Computed values

Zr6N (space group #164), (11-21)-oriented surface / DFT (r2SCAN) / work function: 3.19 eV
Ti2YN2 (space group #71) / DFT (r2SCAN) / bulk modulus: 161 GPa
SnGaNb6 (space group #200) / DFT (r2SCAN) / density: 8.63 g/cm³ / energy above competing phases: 38 meV/atom / cohesive energy: 5.80 eV/atom / states at Fermi level: 1.16 per eV per atom
Ga2GeSe (space group #122) / DD-RSH-CAM with spin-orbit coupling / calculated excess of the least direct gap over the band gap by DD-RSH-CAM: 0.00 eV
CoLaGe (space group #129) / r²SCAN, for its lowest face / surface energy: 0.43 J/m² / work function: 2.00 eV
GaAg2 (space group #189) / DFT (r2SCAN) / energy of formation: -0.01 eV/atom
Ni(NO3)2·2H2O (space group #14), (1 0 0)-oriented surface / r²SCAN+U+rVV10 / ionization energy: 7.47 eV
CuRhZr2 (space group #11) / DFT (r2SCAN) / density: 8.10 g/cm³ / energy above competing phases: -12 meV/atom / cohesive energy: 5.71 eV/atom / states at Fermi level: 0.55 per eV per atom